DFT results

ordered CrTeBr0.5I0.5 (space group No. 25), AFM stacking of FM (110) layers | rev-vdW-DF2 | highest spin moment of any atom: 2.981 Bohr magnetons | total energy with respect to the ferromagnetically initialized calculation: 69.29 meV per Cr atom